Simulation summary

We ran PBEsol on TiN-gated GaN with an 8-monolayer nitride barrier (layer sequence 7×Al, 1×Ga) and In in channel monolayer 3 at strain ε = −2.4% (remark: planes in order from the GaN) and found that its two-dimensional carrier density n2D is 15.7 10¹²/cm², its ⟨ΦB⟩ is 1.95 eV, its buckling height of the least buckled nitride plane is 0.60 Å, its 2DEG depth is 5.78 Å and its energy difference between subbands is 1.17 eV.